Computed values

When LiScS₂ in #123 is calculated with r2SCAN meta-GGA, the volume is 17.4 Å³/atom.